First-principles data

## tetragonal Zr4CoBi2 [I4/mcm]
DFT-r2SCAN results
states at the Fermi level: 0.46 per eV per atom

## RaAuAmSe3 [Cmcm]
r²SCAN+rVV10 results
formation energy: -1.56 eV/atom